First-principles data

At the AFQMC on cohesion (against r²SCAN+rVV10) level, potassium disulfide (K2S2) (P-62m) shows a correction by AFQMC to the cohesive energy of -0.06 eV per atom.
At the AFQMC on cohesion (against r²SCAN) level, ZnIn2SnO6 (R3) shows a correction by AFQMC to the cohesive energy of 0.04 eV per atom.
According to r2SCAN, the (10-10) surface of Pr5Co19B6 (P6/mmm) has a surface energy of 2.0 J/m2.
According to r2SCAN, ScMn2B (Cmcm) has a largest atomic moment of 2.78 μB, a magnetisation of 0.00 T, a size of the spin polarisation at Fermi level of 0.00 % and a lead of parallel spins over the best other order of -104 meV per magnetic atom.
At the PBEsol+DMFT at 600 K with a fixed double counting, paramagnetic level, θ-dinickel silicide (P63/mmc) shows a paramagnet's gap by DMFT of 0.0 eV, a mass enhancement by DMFT of 1.31, an electronic heat capacity coefficient γ by DMFT, per formula unit of 5.0 mJ/(mol K²), a largest instantaneous local moment along one axis by DMFT of 0.99 μB and a paramagnet's largest lasting local moment along one axis by DMFT of 0.07 μB. In the lab, Ni2Si (Pnma) shows a band gap of 0 eV (metallic, no gap).
According to r2SCAN, the (100) surface of CaNbO4 (P21/c) (another cut) (remark: may be polar) has a surface energy of 0.9 J/m2.
According to r2SCAN, zinc pyroarsenate (Zn2As2O7) (C2/m) has a bulk modulus of 122 GPa.
According to r²SCAN+rVV10, NaAcS2 (R-3m) has a net magnetic moment of 0.0 μB/atom.
At the r2SCAN level, Fe5B2 (iron boride) (Cmmm) shows a density of 7.34 g/cm³, an energy above competing phases of 21 meV/atom, a cohesive energy of 5.29 eV/atom and a states at Fermi level of 0.35 per eV per atom.
At the r²SCAN+U+rVV10 level, α-iron(II) sulfate shows a net magnetic moment of 0.0 μB/atom.
According to r2SCAN, the (100) surface of KTlSe3 (P21/c) has an ionization energy of 5.1 eV.
According to r2SCAN, ScTi2N (scandium titanium nitride) (Cmmm) has a bulk modulus of 126 GPa.